Relaxed structures from a DFT study of As substituting for Si at the coincidence interface of Si-terminated NiSi2(111) with O-terminated α-quartz SiO2(0001)

They can include metastable forms and reference structures, such as a clean host or a free molecule. Learned potentials proposed many of the starting structures, and made any amorphous part.

A periodic cell (AsNi37O48Si93), relaxed in r2SCAN with the first 33 atoms held:
179
Lattice="9.52 3.2978 0 -7.616 6.5957 0 -0.1953 -0.3357 27.5296" pbc="T T T"
Si -4.753 6.442 22.61
Si -0.022 7.899 22.603
Si -1.244 3.285 22.786
Si 3.394 4.51 22.949
O 3.27 1.289 23.214
O 0.032 6.485 23.381
O -1.68 4.636 23.582
O -0.311 2.35 23.738
O 7.643 2.522 23.679
O -5.038 5.407 23.823
O 2.839 5.8 23.769
O 3.867 3.497 24.172
Si -0.934 5.776 24.534
Si 3.783 1.877 24.675
Si 0.15 2.378 25.323
Si 2.154 5.787 25.291
Si 0.15 8.963 25.319
Si -5.512 5.615 25.396
Si 5.957 5.669 25.535
Ni -1.815 7.686 25.906
Ni 2.075 1.288 26.141
Ni 4.016 4.518 26.146
Ni 0.282 4.607 26.116
Ni 2.062 7.893 26.2
Ni -1.741 1.216 26.251
Ni -3.65 4.499 26.314
Si 5.871 3.309 26.742
Si 0.188 0.184 26.756
Si 2.116 3.443 26.841
Si -1.652 3.479 26.819
Si -3.659 6.703 26.821
Si 3.953 6.721 26.774
Si 0.157 6.785 26.802
Si -1.546 8.132 0.723
Si 4.198 4.817 0.845
Si 0.424 4.885 0.849
Si -1.51 1.583 0.926
Si 2.298 1.592 0.859
Si 2.288 8.182 0.894
Si -3.372 4.903 0.964
Ni 6.106 3.729 1.64
Ni 4.214 7.036 1.633
Ni 0.396 0.49 1.698
Ni -1.469 3.778 1.722
Ni 2.306 3.775 1.731
Ni -3.418 7.093 1.709
Ni 0.371 7.086 1.677
Si 4.206 2.672 2.436
Si 6.122 5.95 2.398
Si -5.322 5.959 2.401
Si -1.505 5.989 2.434
Si 2.287 5.984 2.402
Si 0.394 9.271 2.413
Si 0.413 2.672 2.451
Si 0.388 0.479 4.006
Si -1.492 3.782 4.018
Si 2.309 3.768 4.019
Si 6.1 3.768 3.961
Si -3.411 7.069 3.997
Si 0.394 7.081 3.98
Si 4.202 7.059 3.96
Ni -5.32 5.947 4.738
Ni 2.297 5.986 4.747
Ni 6.105 5.972 4.737
Ni 0.403 2.672 4.793
Ni 4.216 2.664 4.778
Ni -1.501 5.982 4.772
Ni 0.382 9.278 4.753
Si 2.308 1.532 5.527
Si -1.532 1.587 5.532
Si -3.411 4.869 5.528
Si 0.42 4.89 5.541
Si 4.2 4.88 5.492
Si 2.295 8.173 5.521
Si -1.501 8.168 5.556
Si 4.21 2.612 7.099
Si 0.401 2.661 7.108
Si -1.462 5.993 7.104
Si 0.368 9.285 7.089
Si -5.314 5.844 7.159
Si 2.397 6.029 7.163
Si 6.014 6.025 7.154
Ni 4.201 4.763 7.745
Ni 2.3 1.512 7.808
Ni -1.535 1.59 7.817
Ni -3.32 4.923 7.804
Ni 0.439 4.883 7.829
Ni 2.215 8.213 7.791
Ni -1.496 8.161 7.89
Si 0.38 0.462 8.582
Si 2.316 3.736 8.555
Si -1.493 3.779 8.555
Si 6.091 3.776 8.596
Si -3.402 7.052 8.632
Si 0.423 7.082 8.652
Ni 4.199 7.067 8.828
Si 2.345 1.556 10.149
Si 4.176 5.083 10.059
Si -1.5 1.507 10.153
Si -3.55 4.763 10.182
Si 0.382 4.914 10.174
Si 2.502 8.117 10.182
Si -1.487 8.202 10.292
Ni 0.449 0.461 10.825
Ni -1.51 3.731 10.783
Ni 2.292 3.814 10.792
Ni 6.014 3.842 10.847
Ni -3.375 6.997 10.894
Ni 0.471 7.151 10.92
Ni 4.245 7.114 11.441
Si 4.14 2.599 11.578
Si 0.432 2.671 11.555
Si -1.42 5.959 11.639
Si 7.986 2.791 11.724
Si 2.207 5.944 11.692
Si 6.19 5.95 11.747
As -5.307 6.103 12.04
Ni 4.057 4.807 12.458
Si -1.352 3.032 13.091
Si 4.046 6.656 13.702
Si 8.063 4.033 13.787
Si 3.727 3.065 13.857
Si -0.958 5.231 13.861
O 2.879 7.532 14.464
O -0.169 0.097 14.572
O 2.25 3.007 14.573
O 0.525 5.076 14.566
O 4.649 2.018 14.709
O -1.825 6.178 14.835
O 5.279 6.57 14.786
O 6.822 4.233 14.863
Si 2.16 8.658 15.398
Si 1.33 3.991 15.482
Si -2.612 7.335 15.638
Si 6.061 5.438 15.665
O 0.793 8.068 16.028
O -3.936 6.616 16.191
O 0.28 3.051 16.297
O -2.363 3.005 16.477
O 2.309 4.812 16.485
O 4.973 4.679 16.582
O -6.39 5.805 16.599
O -1.699 7.863 16.857
Si -0.992 3.199 17.308
Si -4.986 6.144 17.308
Si -0.181 8.171 17.316
Si 3.608 4.631 17.447
O -0.876 4.681 17.933
O 7.476 3.032 18.014
O -4.493 4.809 18.095
O 3.519 3.192 18.163
O 2.421 0.76 18.347
O 0.284 7.043 18.371
O -1.004 2.104 18.485
O 3.653 5.838 18.505
Si -0.321 5.712 19.052
Si 2.994 2.029 19.156
Si 7.9 4.075 19.177
Si 4.295 7.153 19.19
O 3.094 7.989 19.843
O 0.894 5.07 19.911
O -1.604 6.118 19.934
O 1.741 2.58 20.006
O -0.448 0.17 20.078
O 4.249 1.567 20.064
O 6.608 4.41 20.109
O -4.155 3.396 20.31
Si 1.113 3.781 20.876
Si -2.468 7.089 20.879
Si 2.317 8.961 20.857
Si 5.887 5.42 21.162
O -0.366 3.481 21.442
O -3.474 6.087 21.678
O -6.118 6.469 21.745
O 1.288 8.026 21.68
O -1.424 7.954 21.779
O 4.619 4.757 21.929
O 2.132 4.001 22.099
O -2.603 2.559 22.318

A periodic cell (AsNi37O48Si93), relaxed in r2SCAN with the first 33 atoms held:
179
Lattice="9.52 3.2978 0 -7.616 6.5957 0 -0.1953 -0.3357 27.5296" pbc="T T T"
Si -4.753 6.442 22.61
Si -0.022 7.899 22.603
Si -1.244 3.285 22.786
Si 3.394 4.51 22.949
O 3.27 1.289 23.214
O 0.032 6.485 23.381
O -1.68 4.636 23.582
O -0.311 2.35 23.738
O 7.643 2.522 23.679
O -5.038 5.407 23.823
O 2.839 5.8 23.769
O 3.867 3.497 24.172
Si -0.934 5.776 24.534
Si 3.783 1.877 24.675
Si 0.15 2.378 25.323
Si 2.154 5.787 25.291
Si 0.15 8.963 25.319
Si -5.512 5.615 25.396
Si 5.957 5.669 25.535
Ni -1.815 7.686 25.906
Ni 2.075 1.288 26.141
Ni 4.016 4.518 26.146
Ni 0.282 4.607 26.116
Ni 2.062 7.893 26.2
Ni -1.741 1.216 26.251
Ni -3.65 4.499 26.314
Si 5.871 3.309 26.742
Si 0.188 0.184 26.756
Si 2.116 3.443 26.841
Si -1.652 3.479 26.819
Si -3.659 6.703 26.821
Si 3.953 6.721 26.774
Si 0.157 6.785 26.802
Si -1.547 8.129 0.723
Si 4.197 4.814 0.845
Si 0.424 4.881 0.848
Si -1.51 1.579 0.926
Si 2.299 1.588 0.86
Si 2.289 8.178 0.896
Si -3.372 4.899 0.964
Ni 6.105 3.724 1.635
Ni 4.213 7.032 1.634
Ni 0.397 0.486 1.699
Ni -1.468 3.774 1.718
Ni 2.306 3.771 1.727
Ni -3.418 7.088 1.709
Ni 0.37 7.083 1.673
Si 4.206 2.668 2.432
Si 6.123 5.945 2.394
Si -5.322 5.955 2.4
Si -1.505 5.984 2.433
Si 2.285 5.98 2.399
Si 0.393 9.267 2.408
Si 0.414 2.669 2.45
Si 0.391 0.473 4.008
Si -1.493 3.777 4.013
Si 2.31 3.761 4.015
Si 6.099 3.762 3.954
Si -3.41 7.061 3.998
Si 0.394 7.076 3.976
Si 4.201 7.053 3.962
Ni -5.318 5.939 4.741
Ni 2.293 5.978 4.742
Ni 6.105 5.964 4.729
Ni 0.383 9.274 4.745
Ni 0.404 2.668 4.791
Ni 4.217 2.656 4.769
Ni -1.498 5.976 4.771
Si 2.309 1.526 5.523
Si -1.534 1.581 5.527
Si -3.41 4.859 5.525
Si 0.421 4.884 5.545
Si 4.199 4.872 5.486
Si -1.5 8.163 5.546
Si 2.294 8.165 5.518
Si 4.209 2.607 7.087
Si 0.403 2.655 7.104
Si -1.46 5.987 7.099
Si 6.011 6.014 7.144
Si 0.367 9.28 7.079
Si -5.31 5.829 7.166
Si 2.388 6.018 7.153
Ni 4.193 4.756 7.74
Ni 2.303 1.505 7.803
Ni -1.538 1.587 7.814
Ni -3.312 4.907 7.804
Ni 0.437 4.875 7.841
Ni 2.213 8.204 7.788
Ni -1.494 8.16 7.88
Si 0.376 0.455 8.575
Si 2.314 3.726 8.556
Si -1.49 3.769 8.554
Si 6.086 3.773 8.586
Si -3.396 7.046 8.613
Si 0.419 7.078 8.647
Ni 4.202 7.051 8.837
Si 4.166 5.044 10.046
Si -1.509 1.497 10.135
Si 2.357 1.538 10.136
Si -3.538 4.748 10.165
Si 0.389 4.899 10.178
Si 2.477 8.094 10.159
Si -1.489 8.197 10.272
Ni 0.445 0.448 10.834
Ni -1.504 3.717 10.795
Ni 2.288 3.791 10.805
Ni 6.019 3.821 10.846
Ni -3.376 6.983 10.884
Ni 0.464 7.137 10.926
Ni 4.247 7.103 11.442
Si 0.444 2.628 11.527
Si 4.135 2.573 11.594
Si -1.435 5.953 11.596
Si 7.992 2.773 11.71
Si 2.217 5.938 11.688
Si 6.167 5.928 11.69
Si -5.308 6.026 11.702
Ni 4.06 4.808 12.466
As -1.346 3.025 13.147
Si 4.05 6.685 13.678
Si 8.029 3.951 13.792
Si -0.899 5.365 13.82
Si 3.718 3.083 13.857
O 2.88 7.543 14.467
O -0.184 0.098 14.593
O 2.234 3.002 14.567
O 0.525 5.076 14.565
O 4.639 2.059 14.748
O -1.782 6.253 14.817
O 5.282 6.585 14.77
O 6.806 4.237 14.853
Si 2.168 8.656 15.41
Si 1.333 3.989 15.486
Si 6.054 5.455 15.655
Si -2.605 7.371 15.652
O 0.801 8.065 16.044
O -3.906 6.596 16.183
O 0.279 3.058 16.299
O -2.356 3.014 16.456
O 2.312 4.815 16.481
O 4.977 4.704 16.588
O -6.373 5.816 16.596
O -1.693 7.88 16.878
Si -0.996 3.213 17.305
Si -4.967 6.149 17.305
Si -0.173 8.18 17.334
Si 3.609 4.649 17.45
O -0.879 4.698 17.919
O 7.493 3.045 18.018
O -4.483 4.818 18.101
O 3.53 3.214 18.173
O 2.442 0.78 18.323
O 0.286 7.052 18.388
O -1.013 2.124 18.486
O 3.64 5.862 18.499
Si -0.323 5.715 19.055
Si 3.003 2.04 19.155
Si 7.897 4.095 19.183
Si 4.286 7.171 19.193
O 3.083 8.021 19.824
O 0.892 5.063 19.904
O -1.608 6.114 19.935
O 1.743 2.577 20.002
O -0.458 0.197 20.097
O 4.254 1.57 20.063
O 6.593 4.429 20.096
O -4.178 3.409 20.321
Si 1.114 3.777 20.875
Si -2.468 7.09 20.88
Si 2.31 8.976 20.859
Si 5.878 5.43 21.163
O -0.366 3.478 21.44
O -3.476 6.088 21.674
O -6.119 6.473 21.746
O 1.285 8.03 21.674
O -1.422 7.954 21.776
O 4.618 4.755 21.928
O 2.135 4.001 22.094
O -2.604 2.564 22.311

A periodic cell (AsNi37O48Si93), relaxed in r2SCAN with the first 33 atoms held:
179
Lattice="9.52 3.2978 0 -7.616 6.5957 0 -0.1953 -0.3357 27.5296" pbc="T T T"
Si -4.753 6.442 22.61
Si -0.022 7.899 22.603
Si -1.244 3.285 22.786
Si 3.394 4.51 22.949
O 3.27 1.289 23.214
O 0.032 6.485 23.381
O -1.68 4.636 23.582
O -0.311 2.35 23.738
O 7.643 2.522 23.679
O -5.038 5.407 23.823
O 2.839 5.8 23.769
O 3.867 3.497 24.172
Si -0.934 5.776 24.534
Si 3.783 1.877 24.675
Si 0.15 2.378 25.323
Si 2.154 5.787 25.291
Si 0.15 8.963 25.319
Si -5.512 5.615 25.396
Si 5.957 5.669 25.535
Ni -1.815 7.686 25.906
Ni 2.075 1.288 26.141
Ni 4.016 4.518 26.146
Ni 0.282 4.607 26.116
Ni 2.062 7.893 26.2
Ni -1.741 1.216 26.251
Ni -3.65 4.499 26.314
Si 5.871 3.309 26.742
Si 0.188 0.184 26.756
Si 2.116 3.443 26.841
Si -1.652 3.479 26.819
Si -3.659 6.703 26.821
Si 3.953 6.721 26.774
Si 0.157 6.785 26.802
Si -1.546 8.126 0.723
Si 4.196 4.811 0.844
Si 0.423 4.876 0.847
Si -1.514 1.572 0.925
Si 2.299 1.583 0.859
Si 2.29 8.174 0.895
Si -3.372 4.893 0.963
Ni 6.101 3.719 1.637
Ni 4.214 7.028 1.634
Ni 0.396 0.482 1.695
Ni -1.468 3.766 1.716
Ni 2.304 3.766 1.724
Ni -3.417 7.083 1.707
Ni 0.373 7.076 1.672
Si 0.414 2.664 2.45
Si 4.201 2.661 2.432
Si 6.123 5.94 2.394
Si -5.322 5.951 2.396
Si -1.504 5.976 2.426
Si 2.287 5.972 2.397
Si 0.392 9.262 2.401
Si 0.39 0.466 4.004
Si -1.493 3.765 4.011
Si 2.307 3.751 4.012
Si 6.093 3.753 3.956
Si 4.203 7.046 3.961
Si -3.41 7.052 3.996
Si 0.397 7.064 3.974
Ni -5.318 5.935 4.734
Ni 2.3 5.965 4.739
Ni 6.104 5.955 4.73
Ni 0.381 9.265 4.733
Ni 4.207 2.645 4.771
Ni 0.404 2.659 4.793
Ni -1.496 5.962 4.76
Si 2.303 1.514 5.535
Si -1.534 1.57 5.519
Si -3.41 4.851 5.518
Si 0.424 4.877 5.544
Si 4.202 4.859 5.493
Si -1.503 8.151 5.529
Si 2.294 8.154 5.502
Si 0.401 2.647 7.107
Si 4.197 2.589 7.088
Si -1.459 5.97 7.088
Si 6.015 6.002 7.147
Si 0.37 9.266 7.063
Si -5.308 5.823 7.16
Si 2.403 5.998 7.152
Ni 2.287 1.491 7.825
Ni -1.536 1.571 7.802
Ni 4.21 4.732 7.752
Ni -3.311 4.9 7.796
Ni 0.444 4.874 7.84
Ni -1.498 8.143 7.845
Ni 2.219 8.187 7.762
Si -1.487 3.758 8.544
Si 0.361 0.429 8.59
Si 2.317 3.717 8.557
Si 6.103 3.745 8.597
Si -3.4 7.034 8.612
Si 0.419 7.079 8.641
Ni 4.208 7.027 8.821
Si -1.516 1.504 10.128
Si 4.177 5.016 10.057
Si 2.504 8.053 10.107
Si 2.326 1.524 10.163
Si -3.537 4.726 10.162
Si 0.382 4.879 10.179
Si -1.53 8.15 10.212
Ni -1.509 3.705 10.784
Ni 2.291 3.775 10.799
Ni 0.425 0.421 10.853
Ni 6.029 3.791 10.862
Ni -3.398 6.963 10.881
Ni 0.46 7.11 10.908
Ni 4.246 7.071 11.432
Si 0.433 2.636 11.562
Si 4.13 2.558 11.595
Si -1.436 5.941 11.624
Si 2.215 5.908 11.672
Si 6.189 5.923 11.748
Si -5.31 5.99 11.687
As 7.969 2.782 11.908
Ni 4.068 4.792 12.471
Si -1.356 3.063 13.089
Si 4.045 6.691 13.677
Si 3.728 3.082 13.879
Si 8.107 4.143 13.902
Si -0.945 5.264 13.853
O 2.875 7.567 14.446
O -0.136 0.145 14.631
O 2.251 3.013 14.599
O 0.537 5.093 14.554
O 4.655 2.044 14.739
O -1.8 6.216 14.832
O 5.272 6.607 14.776
O 6.843 4.286 14.939
Si 2.175 8.669 15.416
Si 1.32 4.005 15.488
Si 6.04 5.5 15.693
Si -2.598 7.353 15.651
O 0.8 8.088 16.034
O -3.916 6.612 16.194
O 0.246 3.071 16.279
O -2.397 3.078 16.511
O 2.281 4.825 16.509
O 4.948 4.732 16.591
O -6.365 5.786 16.617
O -1.688 7.872 16.876
Si -1.005 3.235 17.316
Si -4.964 6.151 17.319
Si -0.17 8.189 17.328
Si 3.588 4.662 17.464
O -0.854 4.71 17.94
O 7.487 3.052 18.019
O -4.471 4.826 18.122
O 3.527 3.221 18.177
O 2.433 0.784 18.334
O 0.303 7.067 18.387
O -1.008 2.126 18.48
O 3.633 5.871 18.519
Si -0.308 5.738 19.066
Si 2.997 2.048 19.158
Si 7.894 4.102 19.181
Si 4.285 7.18 19.205
O 3.081 8.036 19.826
O 0.9 5.09 19.93
O -1.599 6.138 19.935
O 1.735 2.592 19.999
O -0.467 0.206 20.105
O 4.246 1.58 20.07
O 6.589 4.442 20.09
O -4.185 3.419 20.34
Si 1.112 3.789 20.881
Si -2.471 7.101 20.883
Si 2.305 8.985 20.862
Si 5.876 5.433 21.166
O -0.369 3.485 21.44
O -3.477 6.091 21.672
O 1.284 8.032 21.674
O -6.123 6.479 21.753
O -1.427 7.961 21.786
O 4.617 4.753 21.929
O 2.131 3.996 22.103
O -2.603 2.56 22.316

A periodic cell (AsNi37O48Si93), relaxed in r2SCAN with the first 33 atoms held:
179
Lattice="9.52 3.2978 0 -7.616 6.5957 0 -0.1953 -0.3357 27.5296" pbc="T T T"
Si -4.753 6.442 22.61
Si -0.022 7.899 22.603
Si -1.244 3.285 22.786
Si 3.394 4.51 22.949
O 3.27 1.289 23.214
O 0.032 6.485 23.381
O -1.68 4.636 23.582
O -0.311 2.35 23.738
O 7.643 2.522 23.679
O -5.038 5.407 23.823
O 2.839 5.8 23.769
O 3.867 3.497 24.172
Si -0.934 5.776 24.534
Si 3.783 1.877 24.675
Si 0.15 2.378 25.323
Si 2.154 5.787 25.291
Si 0.15 8.963 25.319
Si -5.512 5.615 25.396
Si 5.957 5.669 25.535
Ni -1.815 7.686 25.906
Ni 2.075 1.288 26.141
Ni 4.016 4.518 26.146
Ni 0.282 4.607 26.116
Ni 2.062 7.893 26.2
Ni -1.741 1.216 26.251
Ni -3.65 4.499 26.314
Si 5.871 3.309 26.742
Si 0.188 0.184 26.756
Si 2.116 3.443 26.841
Si -1.652 3.479 26.819
Si -3.659 6.703 26.821
Si 3.953 6.721 26.774
Si 0.157 6.785 26.802
Si -1.545 8.132 0.723
Si 4.199 4.816 0.844
Si 0.426 4.885 0.847
Si -1.507 1.582 0.926
Si 2.301 1.591 0.86
Si 2.291 8.18 0.896
Si -3.37 4.902 0.963
Ni 6.109 3.729 1.636
Ni 4.217 7.034 1.634
Ni 0.399 0.488 1.7
Ni -1.467 3.777 1.717
Ni 2.308 3.776 1.728
Ni -3.416 7.092 1.71
Ni 0.373 7.087 1.675
Si 0.415 2.673 2.449
Si 4.209 2.672 2.431
Si 6.126 5.949 2.398
Si -5.319 5.957 2.401
Si -1.503 5.987 2.432
Si 2.288 5.984 2.401
Si 0.395 9.271 2.412
Si 0.396 0.475 4.009
Si -1.489 3.783 4.013
Si 2.314 3.77 4.014
Si 6.105 3.769 3.956
Si -3.407 7.067 3.999
Si 0.398 7.082 3.978
Si 4.208 7.058 3.964
Ni -5.312 5.942 4.744
Ni 2.299 5.989 4.745
Ni 6.112 5.971 4.738
Ni 0.407 2.672 4.786
Ni 4.222 2.666 4.768
Ni -1.496 5.982 4.77
Ni 0.386 9.28 4.751
Si 2.314 1.532 5.516
Si -1.527 1.588 5.532
Si -3.403 4.865 5.533
Si 0.425 4.89 5.535
Si 4.203 4.88 5.491
Si -1.497 8.169 5.55
Si 2.299 8.174 5.527
Si 4.216 2.616 7.085
Si 0.405 2.662 7.097
Si -1.451 5.991 7.1
Si 0.372 9.289 7.086
Si -5.3 5.828 7.172
Si 2.399 6.035 7.157
Si 6.021 6.025 7.155
Ni 4.2 4.766 7.747
Ni 2.307 1.508 7.786
Ni -1.532 1.594 7.822
Ni -3.297 4.916 7.817
Ni 0.448 4.883 7.823
Ni 2.216 8.222 7.801
Ni -1.492 8.165 7.884
Si 2.315 3.729 8.545
Si 0.381 0.474 8.59
Si -1.469 3.774 8.571
Si 6.092 3.778 8.593
Si -3.391 7.052 8.616
Si 0.422 7.082 8.644
Ni 4.21 7.071 8.832
Si 4.185 5.061 10.048
Si 2.383 1.529 10.104
Si -1.524 1.489 10.152
Si -3.487 4.728 10.181
Si 0.401 4.922 10.16
Si 2.481 8.109 10.174
Si -1.475 8.191 10.285
Ni -1.446 3.693 10.816
Ni 2.32 3.814 10.776
Ni 6.007 3.818 10.846
Ni 0.46 0.456 10.852
Ni -3.352 6.968 10.888
Ni 0.477 7.148 10.917
Ni 4.26 7.09 11.428
Si 4.141 2.569 11.59
Si -1.4 5.942 11.639
Si 7.991 2.78 11.728
Si 2.222 5.946 11.687
Si 6.179 5.925 11.735
Si -5.28 6.006 11.682
As 0.512 2.628 11.818
Ni 4.053 4.793 12.462
Si -1.483 3.042 13.137
Si 4.045 6.682 13.679
Si 8.037 4.03 13.804
Si 3.736 3.069 13.875
Si -0.962 5.239 13.861
O 2.876 7.553 14.449
O 0.525 5.045 14.543
O -0.188 0.105 14.587
O 2.269 2.999 14.611
O 4.663 2.017 14.714
O 5.262 6.567 14.785
O 6.789 4.214 14.876
O -1.806 6.186 14.852
Si 2.154 8.66 15.399
Si 1.322 3.983 15.492
Si -2.606 7.338 15.649
Si 6.034 5.431 15.669
O 0.791 8.062 16.033
O -3.932 6.611 16.188
O 0.262 3.045 16.294
O -2.382 2.991 16.48
O 2.276 4.82 16.505
O 4.942 4.68 16.584
O -6.39 5.806 16.594
O -1.702 7.866 16.874
Si -1.009 3.196 17.306
Si -4.986 6.142 17.305
Si -0.18 8.168 17.324
Si 3.582 4.637 17.459
O -0.894 4.681 17.924
O 7.483 3.028 18.021
O -4.495 4.806 18.092
O 3.501 3.198 18.174
O 2.421 0.759 18.341
O 0.284 7.035 18.375
O -1.01 2.106 18.488
O 3.64 5.844 18.514
Si -0.323 5.701 19.048
Si 2.993 2.022 19.16
Si 7.894 4.079 19.183
Si 4.287 7.16 19.193
O 3.087 8.007 19.834
O 0.897 5.045 19.891
O -1.596 6.105 19.945
O 1.743 2.556 20.024
O -0.459 0.181 20.095
O 4.257 1.557 20.053
O 6.595 4.418 20.101
O -4.167 3.404 20.317
Si 1.115 3.771 20.876
Si -2.464 7.084 20.879
Si 2.313 8.967 20.86
Si 5.882 5.425 21.162
O -0.366 3.482 21.442
O -3.474 6.087 21.677
O -6.119 6.47 21.748
O 1.289 8.024 21.68
O -1.423 7.954 21.777
O 4.619 4.756 21.93
O 2.132 4.006 22.096
O -2.603 2.561 22.314

A periodic cell (AsNi37O48Si93), relaxed in r2SCAN with the first 33 atoms held:
179
Lattice="9.52 3.2978 0 -7.616 6.5957 0 -0.1953 -0.3357 27.5296" pbc="T T T"
Si -4.753 6.442 22.61
Si -0.022 7.899 22.603
Si -1.244 3.285 22.786
Si 3.394 4.51 22.949
O 3.27 1.289 23.214
O 0.032 6.485 23.381
O -1.68 4.636 23.582
O -0.311 2.35 23.738
O 7.643 2.522 23.679
O -5.038 5.407 23.823
O 2.839 5.8 23.769
O 3.867 3.497 24.172
Si -0.934 5.776 24.534
Si 3.783 1.877 24.675
Si 0.15 2.378 25.323
Si 2.154 5.787 25.291
Si 0.15 8.963 25.319
Si -5.512 5.615 25.396
Si 5.957 5.669 25.535
Ni -1.815 7.686 25.906
Ni 2.075 1.288 26.141
Ni 4.016 4.518 26.146
Ni 0.282 4.607 26.116
Ni 2.062 7.893 26.2
Ni -1.741 1.216 26.251
Ni -3.65 4.499 26.314
Si 5.871 3.309 26.742
Si 0.188 0.184 26.756
Si 2.116 3.443 26.841
Si -1.652 3.479 26.819
Si -3.659 6.703 26.821
Si 3.953 6.721 26.774
Si 0.157 6.785 26.802
Si -1.551 8.134 0.722
Si 4.193 4.821 0.844
Si 0.421 4.889 0.846
Si -1.515 1.585 0.925
Si 2.295 1.595 0.859
Si 2.286 8.185 0.895
Si -3.376 4.906 0.963
Ni 6.1 3.73 1.632
Ni 4.21 7.04 1.633
Ni 0.392 0.495 1.694
Ni -1.47 3.781 1.715
Ni 2.301 3.78 1.725
Ni -3.425 7.095 1.71
Ni 0.367 7.092 1.672
Si 0.411 2.676 2.449
Si 4.199 2.676 2.429
Si -5.329 5.963 2.4
Si -1.51 5.992 2.425
Si 2.281 5.988 2.397
Si 6.12 5.952 2.389
Si 0.389 9.278 2.405
Si 6.091 3.774 3.95
Si 0.384 0.486 4.003
Si -1.497 3.788 4.01
Si 2.302 3.776 4.011
Si -3.421 7.075 3.998
Si 0.389 7.091 3.974
Si 4.196 7.066 3.96
Ni -5.331 5.953 4.742
Ni 2.289 5.995 4.738
Ni 6.102 5.975 4.72
Ni 0.377 9.292 4.74
Ni 0.4 2.678 4.79
Ni 4.205 2.673 4.765
Ni -1.506 5.989 4.759
Si 2.304 1.538 5.531
Si -1.539 1.599 5.528
Si -3.42 4.872 5.509
Si 0.414 4.898 5.53
Si 4.193 4.888 5.483
Si -1.508 8.18 5.529
Si 2.281 8.179 5.521
Si 4.195 2.63 7.083
Si 0.396 2.67 7.105
Si 7.972 2.711 7.072
Si -1.474 6.002 7.083
Si 2.379 6.04 7.148
Si 6.008 6.029 7.131
Si -5.333 5.848 7.17
Ni 4.188 4.781 7.739
Ni 2.3 1.522 7.818
Ni -1.546 1.611 7.82
Ni -3.33 4.921 7.778
Ni 0.427 4.892 7.816
Ni -1.507 8.18 7.846
Ni 2.185 8.222 7.794
Si 0.363 0.477 8.574
Si -1.502 3.799 8.559
Si 2.308 3.752 8.552
Si 6.079 3.793 8.582
Si -3.393 7.055 8.616
Si 0.392 7.088 8.643
Ni 4.169 7.08 8.83
Si -3.591 4.735 10.117
Si 0.401 4.909 10.146
Si 4.168 5.083 10.05
Si -1.514 1.542 10.15
Si 2.342 1.567 10.153
Si 2.451 8.126 10.169
Si -1.494 8.268 10.214
Ni 0.437 0.481 10.823
Ni -1.512 3.763 10.802
Ni 2.293 3.821 10.799
Ni 6.012 3.869 10.838
Ni -3.385 7.009 10.877
Ni 0.451 7.161 10.92
Ni 4.235 7.122 11.453
Si 4.136 2.601 11.58
Si 0.443 2.673 11.563
Si 7.981 2.807 11.717
Si -5.329 6.049 11.685
Si 2.215 5.96 11.685
As -1.417 5.974 11.779
Si 6.18 5.964 11.753
Ni 4.059 4.815 12.47
Si -1.351 2.998 13.083
Si 4.054 6.672 13.706
Si 8.063 4.016 13.793
Si 3.76 3.057 13.861
Si -0.946 5.131 13.975
O 2.886 7.535 14.482
O -0.168 0.09 14.582
O 2.293 2.971 14.604
O 0.545 5.027 14.634
O 4.694 1.993 14.694
O 5.286 6.573 14.799
O 6.821 4.226 14.866
O -1.807 6.138 14.882
Si 2.161 8.655 15.412
Si 1.383 3.945 15.529
Si -2.6 7.323 15.649
Si 6.083 5.446 15.668
O 0.791 8.064 16.039
O -3.94 6.618 16.18
O -2.31 3.014 16.443
O 0.338 3.009 16.354
O 2.357 4.795 16.504
O 5.023 4.697 16.624
O -6.392 5.807 16.614
O -1.698 7.852 16.875
Si -0.965 3.191 17.321
Si -4.983 6.152 17.31
Si -0.18 8.169 17.329
Si 3.65 4.637 17.476
O -0.852 4.68 17.928
O 7.475 3.031 18.022
O -4.481 4.823 18.103
O 3.562 3.201 18.195
O 2.429 0.779 18.335
O 0.289 7.047 18.387
O -1.023 2.109 18.505
O 3.665 5.852 18.522
Si -0.314 5.71 19.059
Si 3.005 2.033 19.164
Si 7.886 4.075 19.19
Si 4.303 7.171 19.201
O 3.095 8.011 19.837
O 0.901 5.072 19.919
O -1.604 6.103 19.935
O 1.744 2.583 20.003
O -0.464 0.176 20.097
O 4.248 1.553 20.075
O 6.587 4.413 20.108
O -4.152 3.415 20.325
Si 1.115 3.779 20.88
Si -2.465 7.077 20.884
Si 2.313 8.967 20.863
Si 5.882 5.427 21.166
O -0.366 3.479 21.441
O -3.471 6.078 21.684
O -6.118 6.476 21.746
O 1.292 8.023 21.684
O -1.419 7.949 21.774
O 4.613 4.763 21.927
O 2.133 3.994 22.103
O -2.601 2.555 22.319
